DFT results

| compound | system | method | remark | lower end of the estimated range of log10 of the TiN(100) versus SiO₂ uptake-rate ratio at 250 °C | lower end of the estimated range of log10 of the TiN(100) versus SiO₂ uptake-rate ratio at 400 °C | lower end of the estimated range of log10 of the TiN(100) versus SiO₂ uptake-rate ratio at 550 °C | upper bound on log10(r_TiN(100)/r_SiO₂) at 250 °C | upper bound on log10(r_TiN(100)/r_SiO₂) at 400 °C | upper bound on log10(r_TiN(100)/r_SiO₂) at 550 °C |
|---|---|---|---|---|---|---|---|---|---|
| bare TiN(100) versus amorphous SiO₂ with 4.1 OH per nm² | initial uptake of MoCl5 after the inhibitor butanethiol (100 Pa; a layer with a one-molecule gap in each cell wherever it stays), precursor pressure of 10 Pa | transition-state theory on optB88-vdW//r²SCAN+rVV10 (no better than guessing on published processes) | r2SCAN+rVV10 missed its lab check on sticking probabilities; first steps on ideal surfaces, not a film's selectivity; one patch of a glass that a learned potential made; the limits are for a further step that takes 1 s or no time; the slab has a lower form; this approach missed its lab check on selectivity; uptake on SiO2 may be too low; uptake on TiN(100) is rough | -8.4 | -7.2 | -6.1 | -2.8 | -2.9 | -2.5 |